Computed values

We ran LAK on r2SCAN geometries on an O atom (bonded to 1 In and 3 Zn at 1.95 to 2.12 Å) in a-InGaZnO4 obtained at a quenching rate of 270 K ps⁻¹ (quenched sample no. 7, free of defects) (remark: such values missed their lab check; a learned potential made the glass) and found that its ¹⁷O QCC (C_Q) is 3.51 MHz.